First-principles data

* a-Al$_{2}$O$_{3}$–B$_{2}$O$_{3}$ (74 mol% Al$_{2}$O$_{3}$, 26 mol% B$_{2}$O$_{3}$): r2SCAN+rVV10 (remark: a learned potential made the glass; this method failed its lab check; its conductivities tend to be low) thermal conductivity at room temperature from Allen-Feldman theory 1.24 W/(m K), coefficient of thermal diffusivity at room temperature 0.527 mm²/s